With r²SCAN, we obtain for ZnAl2SiP4 (I-42m) a density of 2.86 g/cm³, a formation energy ΔE_cp relative to the most competing phases of 5 meV/atom and an E_coh of 3.93 eV per atom.